First-principles data

Al5Ga3P4As4 in P1, #1; PBEsol; crystallographic density Dx: 4.610 g/cc; mean NN distance: 2.542 Å; lattice parameter a: 6.964 Å; b lattice parameter: 7.018 Å; c-axis lattice parameter: 7.275 Å; mean Al–neighbor distance (6 nearest neighbors): 2.582 Å
Zr3Ta3NiGe2 in P-62m, #189; r2SCAN; crystallographic density Dx: 10.51 g/cc; mean NN distance: 2.684 Å; lattice parameter a: 7.324 Å; c-axis lattice parameter: 3.470 Å; mean Zr–neighbor distance (2 nearest neighbors): 2.543 Å; mean Ta–neighbor distance (2 nearest neighbors): 2.809 Å
CaMgV4O10 in Amm2, #38; HSE06; crystallographic density Dx: 3.306 g/cc; mean NN distance: 1.803 Å; lattice parameter a: 11.14 Å; b lattice parameter: 3.687 Å; c-axis lattice parameter: 10.47 Å; mean Mg–neighbor distance (6 nearest neighbors): 2.162 Å
FrAgSnCl4F2 in C2, #5; HSE06; crystallographic density Dx: 3.734 g/cc; mean NN distance: 2.369 Å; lattice parameter a: 6.295 Å; c-axis lattice parameter: 7.298 Å; cell angle beta (conventional cell): 100.5 °; average distance from F to the nearest atom: 1.970 Å
CuAgIn4As2Te4 in C222, #21; r2SCAN; crystallographic density Dx: 5.789 g/cc; mean NN distance: 2.637 Å; lattice parameter a: 6.266 Å; b lattice parameter: 18.86 Å; c-axis lattice parameter: 6.267 Å; mean Cu–neighbor distance (4 nearest neighbors): 2.579 Å
Ba2SrBi2 in P-3m1, #164; PBEsol; crystallographic density Dx: 6.022 g/cc; mean NN distance: 3.487 Å; lattice parameter a: 5.820 Å; c-axis lattice parameter: 7.334 Å; mean Sr–neighbor distance (11 nearest neighbors): 3.835 Å; mean Ba–neighbor distance (11 nearest neighbors): 3.912 Å
Pt12Co2Ni in I4/m, #87; r2SCAN; crystallographic density Dx: 19.01 g/cc; mean NN distance: 2.714 Å; lattice parameter a: 6.134 Å; c-axis lattice parameter: 11.69 Å; mean Ni–neighbor distance (12 nearest neighbors): 2.739 Å; mean Co–neighbor distance (12 nearest neighbors): 2.740 Å
La2Co2B3C in P1, #1; r2SCAN; crystallographic density Dx: 6.238 g/cc; mean NN distance: 1.974 Å; lattice parameter a: 3.988 Å; b lattice parameter: 4.035 Å; c-axis lattice parameter: 7.440 Å; average distance from C to the nearest atom: 1.484 Å
Hf5ZrCu10 in I4mm; r2SCAN; crystallographic density Dx: 10.96 g/cc; mean NN distance: 2.659 Å; lattice parameter a: 4.575 Å; c-axis lattice parameter: 23.44 Å; mean Zr–neighbor distance (9 nearest neighbors): 2.807 Å; mean Hf–neighbor distance (9 nearest neighbors): 2.751 Å
Co2Zr2TiGe4 in Cm, #8; r2SCAN; crystallographic density Dx: 7.508 g/cc; mean NN distance: 2.433 Å; lattice parameter a: 10.11 Å; b lattice parameter: 3.929 Å; c-axis lattice parameter: 7.573 Å; cell angle beta (conventional cell): 110.1 °
As2PS6 in P-31m; r²SCAN+D3(BJ); crystallographic density Dx: 3.423 g/cc; mean NN distance: 2.300 Å; lattice parameter a: 5.916 Å; c-axis lattice parameter: 5.972 Å; mean As–neighbor distance (6 nearest neighbors): 2.499 Å; mean P–neighbor distance (6 nearest neighbors): 2.243 Å
CaRu2SO5 in Cm, #8; PBEsol; crystallographic density Dx: 4.885 g/cc; mean NN distance: 2.012 Å; lattice parameter a: 5.332 Å; b lattice parameter: 9.236 Å; c-axis lattice parameter: 4.944 Å; cell angle beta (conventional cell): 98.44 °
In4As3PS8Se8 in C2, #5; r2SCAN; crystallographic density Dx: 3.974 g/cc; mean NN distance: 2.258 Å; lattice parameter a: 18.51 Å; b lattice parameter: 9.485 Å; c-axis lattice parameter: 8.439 Å; cell angle beta (conventional cell): 115.3 °
Sn2GeC in C2/m, #12; r2SCAN; crystallographic density Dx: 6.095 g/cc; mean NN distance: 2.125 Å; lattice parameter a: 13.14 Å; b lattice parameter: 3.902 Å; c-axis lattice parameter: 6.914 Å; cell angle beta (conventional cell): 98.25 °
CsRb2Ag3As2 in R-3m, #166; HSE06; crystallographic density Dx: 5.058 g/cc; mean NN distance: 2.981 Å; lattice parameter a: 6.335 Å; c-axis lattice parameter: 22.02 Å; mean Cs–neighbor distance (14 nearest neighbors): 4.065 Å; mean Rb–neighbor distance (14 nearest neighbors): 3.798 Å
WPd5Pt3 in Imm2; r2SCAN; crystallographic density Dx: 15.94 g/cc; mean NN distance: 2.708 Å; lattice parameter a: 3.923 Å; b lattice parameter: 8.297 Å; c-axis lattice parameter: 8.331 Å; mean Pt–neighbor distance (12 nearest neighbors): 2.774 Å